Simulation summary

With r2SCAN+rVV10, we obtain for hole self-trapping in Ga<sub>2</sub>TeS<sub>4</sub> (space group #87) (remark: no self-trapped carrier was found) a trapping energy of 0.00 eV.
With HSE06 hybrid DFT, we obtain for the (021) face of Ga<sub>7</sub>BN<sub>8</sub> (space group #8) (top layer Ga<sub>3</sub>BN<sub>4</sub>, then Ga<sub>4</sub>N<sub>3</sub>, from the bulk band edges) an ionization potential of 6.57 eV.
With r2SCAN+rVV10 with HSE06 band edges, we obtain for a rhodium substitutional on germanium (Rh<sub>Ge</sub>) in rhombohedral germanium telluride (in the growth that favours it most) (remark: further charges may be stable) a formation energy with Fermi level in mid gap of 1.50 eV.
Calculations on ThOBr (space group #166) with r2SCAN+rVV10 yield a layer ionisation energy of 3.90 eV, a layer electron affinity of 2.81 eV, a layer thickness between outermost nuclei of 6.90 Å, a layer strain when freed of 0.0 %, a layer spacing in the crystal of 10.00 Å and a shortest contact between layers of 3.89 Å.